Simulation summary

Ruddlesden-Popper Sr2TiO4 (I4/mmm), neutral O vacancy / r²SCAN with the RPA's correction / V_O formation energy (RPA-corrected): 5.58 eV
NdNi4Si (Cmmm) / r²SCAN / V/N: 13.8 A^3/atom
Zn3WN4 (Pmn21), Ag on Zn's site / the study of a defect (r²SCAN, against HSE06's band edges) / defect formation energy (DFE) with E_F at the center of the band gap, under defect-favoring growth conditions: 2.57 eV / formation energy of the defect on its preferred site (Fermi level at midgap, most favourable chemical potentials): 2.57 eV
monoclinic Sr2PdCu (P2_1/m, #11), pair: Cu Pd / PET-MAD, in a cluster expansion on structures that the potential relaxed and DFT didn't (remark: not scaled to DFT) / antisite fraction at 1000 K (MLIP cluster expansion scaled to DFT): 50 % / ordering energy from an MLIP-based cluster expansion, scaled to DFT: 13 meV/atom
triclinic Li6Mn9O20 (P-1, #2) / r²SCAN+U / E_f: -2.06 eV atom⁻¹
rhombohedral Nb6Cr7 (R-3m, #166), (01-12) surface plane, spin-paired calculation / GGA-PBEsol / specific surface energy: 3.16 J/m²
monoclinic Na2HfS3 (C2/m, #12) / r²SCAN+rVV10 / E_f: -1.74 eV atom⁻¹
tetragonal Nb21S8 (I4/m, #87), (110) surface plane / r²SCAN+rVV10 / electron work function: 3.84 eV
Cd5Ga2Se8 (I-4m2) / G0W0 with spin-orbit coupling / calculated band-gap energy: 1.94 eV
monoclinic LaMg11Zn (C2/m, #12) / r²SCAN / net spin moment: 0.00 μB per atom
alpha-MnMoO4-type CrVO4 / r²SCAN+U / surface oxygen vacancy formation energy: 3.41 eV
orthorhombic Cu48GaSn15 (Fmm2, #42) / r²SCAN / E_f: 0.02 eV atom⁻¹